DFT results

huntite-type LaFe₃(BO₃)₄ was studied in r2SCAN+U, where its phonon mean free path at 50% cumulative lattice thermal conductivity at 600 K (BTE, r2SCAN+U) equals 4.0 nm and its four-phonon contribution to the total scattering rate of heat-carrying phonons at 600 K (BTE, r2SCAN+U) equals 28.3 %.